{"compound": "a free-standing (110) film of 8 cation layers cut from monoclinic (P21/c) Hf0.5Zr0.5O2", "system": "Hf and Zr in alternate planes, with 3 HF taken up on each face per 38 Å² cell", "method": "r2SCAN+rVV10", "remark": "not checked against measurements; sensitive to the arrangement of H", "interlayer relaxation between cation layers 7 and 8 relative to the bulk (numbered from the surface with the higher vacuum level) [%]": 4.2}